r²SCAN+D3(BJ) gives a 2D sheet of Sn4S3Se5 in Pm, monoclinic (2 ML) a hole mass (harmonic mean over directions) of 0.330 m_e.